formula & space group & theory & calculated electronic band gap [eV] \\
\hline
Sc$_{3}$GeN$_{2}$ & P6$_{3}$/mmc & hybrid DFT (HSE06) & 0.00 \\